Simulation summary

r2SCAN on HSE06 geometries predicts that interstitial W in zinc-blende SiGe [F-43m] (an ordered alloy, charge +1, spin 1/2, about C3v symmetry, nucleus: Si with 4 Ge at 2.40 to 2.43 Å and 1 W at 2.52 Å, 2.52 Å from the atom with the most spin) (remark: sensitive to the k-mesh; rough, as it's sensitive to the k-mesh; the isotropic part lacks core polarization) has a Fermi-contact hyperfine coupling a for silicon-29 of 41.6 MHz and a ²⁹Si anisotropic hyperfine parameter b (with A∥ = a + 2b) of -0.63 MHz.

r2SCAN+rVV10 gives the etch step *TiF2 + HCl(g) → *TiF2-Cl + H (on 1 O) (HCl splitting its H-Cl bond) on anatase TiO2(101) fluorinated to 5.2 terminal plus 5.2 bridging F per nm² (1.16 nm² surface cell) (remark: not checked against measurements) a forward barrier from the adsorbed state of 1.33 eV, a TS energy relative to isolated reactants of 1.13 eV, a ΔE‡_rev of 0.09 eV and an overall activation energy (maximum energy increase from any state to any subsequent state) of 1.33 eV.

harmonic transition-state theory on r2SCAN+rVV10//rev-vdW-DF2 predicts that COH(ads) → CO(ads) + H(ads) on C54-TiSi2(131) (Si/Ti termination, a < b < c) (remark: the same calculation in rev-vdW-DF2 missed its lab check on barriers) has a log10 kf(200 °C) in s⁻¹ of 6.9, a log10 kf(300 °C) in s⁻¹ of 8.0, a log10 kf(400 °C) in s⁻¹ of 8.7 and a log10 of the reverse rate constant in s⁻¹ at 300 °C, per site at unit coverages of -0.5.

RPBE//rev-vdW-DF2 gives CH3CH(CH3)OH adsorbed on Ir(111) precovered with 7.8 Cl per nm² (1.03 nm² cell) (remark: the same calculation in rev-vdW-DF2 missed its lab check on clean surfaces; the layer rearranges into a higher form than its reference, and a lower one may exist; the search may have missed a lower arrangement of the layer) an adsorption energy, with more negative values meaning stronger binding of 0.80 eV and an E_ads − E_ads(clean surface), positive if weaker of 0.77 eV.

LAK on r2SCAN geometries gives a Zn atom (bonded to 4 O at 1.89 to 2.06 Å) in In-Zn-O in the amorphous phase (In:Zn at. ratio 1:5) (pristine, quenched model 3) (remark: such values missed their lab check; a learned potential made the glass) a QCC C_Q for Zn-67 of -21.3 MHz.

transition-state theory on ωB97M-V//r2SCAN+rVV10 predicts that the etch step (*Ge)2(*GeH)Ge(SH) + HF(g) + H2O(g) → (*Ge)(*GeH)GeF(SH) + *GeH + H2O(g) (HF breaking the Ge-Ge back bond, with H2O as the proton's relay) on Ge(100)-(2×1):H,SH in which every dimer carries one SH and one H and every SH sits on the same side of the row (site Ge with starting Ge–S and Ge–Ge distances of 2.26 and 2.45, 2.46, 2.50 Å, cell 1.28 nm²) (remark: r2SCAN+rVV10 missed its lab check on barriers) has a log10 of the rate coefficient in s⁻¹ for crossing the activation barrier from the adsorbed state, 25 °C of -25.7, a log10 of the rate coefficient in s⁻¹ for crossing the activation barrier from the adsorbed state, 250 °C of -9.8 and a log10 of the rate coefficient in s⁻¹ for crossing the activation barrier from the adsorbed state, 600 °C of -1.4.

rev-vdW-DF2 gives the band of the Ru-F stretch of F bonded to Ru and W (mixed with the skeletal bend at W bonded to five F and O; 2 modes per cell) at the reacting site after the step WF6 → WF5* + F* on Ru(0001) + 1/4 ML O (hcp hollows, 2×2) (cell area 1.0 nm²) (remark: such values missed their lab check in r2SCAN+rVV10; the product may have lower forms) a harmonic freq. (intensity-weighted avg.) of 314 cm⁻¹.

r2SCAN + T-matrix and Boltzmann transport predicts that the Ti_{In} defect in wurtzite indium nitride [P6_3mc, #186] (defect charge +1, conc. 1E20 cm-3, w/o free-carrier scattering, directional avg.) (remark: this method missed its lab check on dopants that give free carriers; the defect's scattering is probably a little low) has a lattice thermal conductivity κL at 200 K of 102 W m-1 K-1, a lattice thermal conductivity κL at 400 K of 51.2 W m-1 K-1 and a lattice thermal conductivity κL at 600 K of 34.5 W m-1 K-1.

DFT-HSE06 gives Cu on Hf's site in HfSiO4 [I41/amd] (net spin 3 μB at charge 0 and 2 μB at charge -1) (remark: the same atoms are lower as another defect; the spin is unsure; such values missed their lab check) a reorganisation energy λ for q = 0, starting at the q = -1 equilibrium geometry of 0.83 eV, a dimensionless Huang–Rhys coupling constant S for the defect relaxing in charge state 0 from its charge -1 geometry of 21, a 1D effective phonon energy ħΩ, charge 0, 0/-1 CCD of 30 meV, a reorganisation energy λ for q = -1, starting at the q = 0 equilibrium geometry of 1.26 eV, a dimensionless Huang–Rhys coupling constant S for the defect relaxing in charge state -1 from its charge 0 geometry of 29 and a 1D effective phonon energy ħΩ, charge -1, 0/-1 CCD of 37 meV.

PBEsol on HSE06 geometries predicts that a C_{N}-C_{B} pair in h-boron nitride [P6_3/mmc, #194] (at the measured lattice, charge +1, spin 1/2, about C2v symmetry, nucleus: C with 1 C at 1.43 Å and 2 B at 1.54 Å, part of the defect and with the most spin) has a ¹³C Fermi contact term a of 22.0 MHz, an axial component b of the carbon-13 hyperfine tensor (A∥ = a + 2b) of 36.8 MHz and a net spin within the atom's Voronoi cell of 0.390 electrons.

DFT-HSE06 gives C on O's site next to Zr on Al's site in α-Al2O3 [R-3c] (in its lowest form at each charge) (remark: not checked against measurements) a defect relaxation volume for q = 0 of 15.5 Å³.

DFT-HSE06 predicts that a Zr_{Hf}-W_{Hf} pair in monoclinic hafnium oxide [P2_1/c, #14] (charge +1, spin 1/2, about C1 symmetry, nucleus: O with 1 W at 1.91 Å and 2 Hf at 2.15 to 2.19 Å, 1.91 Å from the atom with the most spin) has a site-projected net spin of p character (PAW sphere) of 0.002 electrons.